Within HSE06 at r²SCAN's lattice, Hf-site Si adjacent to an O interstitial in ferroelectric orthorhombic HfO$_{2}$ (charge state +1, C1 symmetry) is found to have an O-O bond distance at the defect site of 1.296 Å and a ⟨d(Si–O)⟩ over 3 O neighbors of the defect Si of 1.756 Å.
Within HSE06 at r²SCAN's lattice, Ti on In's site next to interstitial O in bixbyite In2O3 (Ia-3) (charge +1, C1 symmetry) is found to have an O-O bond distance at the defect site of 1.430 Å.
An O atom (in H2IO3Si; bonded to O and Si) of the adsorbed product of the step O-SiH2I* + O3 → O-SiHI(OOOH)* (earlier: SiH2I2 binds at O-H and loses I as HI) on α-cristobalite SiO2(101) with 4.9 single silanols per nm² (coverage 0.61 per nm²) was studied in r²SCAN+rVV10 (remark: the product may have lower forms), where its length of the O–O bond equals 1.46 Å, its O–Si bond length equals 1.66 Å and its height relative to the topmost heavy atom of the surface before adsorption equals 2.3 Å.